First-principles data

Mo(C2H4)F4 on the (110) surface of molybdenum / RPBE//rev-vdW-DF2 (remark: the same calculation in rev-vdW-DF2 missed its lab check; some starts fell apart, so it may be short-lived) / formation energy referenced to solid Mo and gas-phase CH4, HF and H2 -0.86 eV
N occupying the oxygen site in underdense a-InGaZnO4 (ρ = 5.24 g cm⁻³), site average, EF at the conduction-band edge, referenced to ½N2 and ½O2 / DD-PBE0 (remark: a learned potential made the glass; not checked against measurements, and a related check on crystals missed) / energy of formation for charge state +1 6.51 eV / energy of formation for charge state -1 3.31 eV
Ru(C2H5)(CO)2 on the (10-15) surface of ruthenium / r2SCAN+rVV10//rev-vdW-DF2 (remark: the same calculation in rev-vdW-DF2 missed its lab check) / formation energy referenced to solid Ru and gas-phase CH4, H2O and H2 2.64 eV